First-principles data

GGA-PBEsol predicts that an adsorbed Cu3 cluster on an α-cristobalite SiO2(101) slab with areal densities of 2.4 nm⁻² for OSi(CH3)3 and 2.4 nm⁻² for OH (unreacted with the surface) (remark: the same calculation in r2SCAN+rVV10 missed its lab check; may include a change of the surface itself; an atom lies within the surface; the flat form isn't level) has an energy of the heaped or upright form less the flat-lying form of -0.18 eV.
r2SCAN+rVV10 gives Au_6 cluster on the clean TiN(100) surface (unreacted with the surface) (remark: this method missed its lab check; a larger cell may hold a lower, longer shape) an energy of the heaped or upright form less the flat-lying form of 0.74 eV.